Computed values

Sn2S2SeTe (P3m1) | rVV10 | volume 26.7 A^3/atom
LaYPt$_{2}$ (Amm2), +1.6% biaxial (001) strain at constant perpendicular cell length | MS-B86bl | computed energy band gap 0.00 eV
B2 CoFe (Pm-3m), +2.4% biaxial strain in the (110) plane | rev-vdW-DF2 | net magnetic moment μ 2.25 μ_B/atom; vs experimental value: unstrained CoFe (CsCl type (B2), Pm-3m): saturation moment per atom = 2.35 μB (atomically ordered)
Mn2CoIn (F-43m) | PBEsol+SOC (remark: not the ground state) | N(E) within ~0.2 eV of E$_{F}$ 0.600 states/eV per atom | maximum atom-resolved spin moment 3.446 μ_B | magnitude of the largest atomic orbital magnetic moment 0.065 μ_B
Ca$_{2}$SnTe$_{3}$ (P$\bar{3}$m1) | M11 | computed minimum direct band gap 5.980 eV
RbKH$_{2}$Cl$_{4}$ (I422) | HSE06 (remark: doubtful: it includes the strain energy of another functional's geometry) | mixing energy relative to KHCl$_{2}$ and RbHCl$_{2}$ in the I4/mcm structure 3.030 meV/atom
MoFe$_{8}$ (I4/mmm) | PET-OMat-S (machine-learned potential) | G$_{H}$ 80.18 GPa | E$_{VRH}$ 208.1 GPa | elastic stiffness constant C$_{11}$ 251.5 GPa | elastic stiffness constant C$_{12}$ 121.3 GPa | elastic stiffness constant C$_{13}$ 138.4 GPa | elastic stiffness constant C$_{33}$ 244.9 GPa
MgCd$_{2}$Te$_{3}$ (P3m1) | GLLB-SC | computed minimum direct band gap 1.887 eV
Pt2AgGa (I4/mmm) | HSE06 | computed energy band gap 0.00 eV
kesterite CZTSe | r²SCAN | heat of formation -0.47 eV/atom; vs experimental value: formation enthalpy = -391.91 kJ/mol (298 K, calorimetry from elements)
Sr2PbO4 (I4/mmm) | SevenNet-l3i5 (machine-learned potential) | G$_{H}$ 46.02 GPa | E$_{VRH}$ 119.1 GPa | elastic stiffness constant C$_{11}$ 169.2 GPa | elastic stiffness constant C$_{12}$ 38.24 GPa | elastic stiffness constant C$_{13}$ 65.23 GPa | elastic stiffness constant C$_{33}$ 198.4 GPa
B-type scandia (C2/m), uniaxially strained by +1.5% along [001] | r2SCAN+rVV10 | E$_{strain}$ 2.419 meV/atom | tension-positive uniaxial stress 4.678 GPa
La$_{2}$Cu$_{2}$I (P$\bar{6}$m2) | r²SCAN | volume 27.7 A^3/atom
TlCdRhCl$_{6}$ (P312), +1% biaxial (10$\bar{1}$0) strain at constant perpendicular cell length | GW (G0W0 from PBEsol) | computed minimum direct band gap 3.358 eV
YCdCu (I4mm) | r²SCAN | computed energy band gap 0.00 eV
Hf$_{2}$TaV$_{3}$C$_{4}$ (C2) | PBEsol (remark: doubtful: it relaxed to a cell whose proportions differ from the given one's by over 8%) | heat of formation -0.70 eV/atom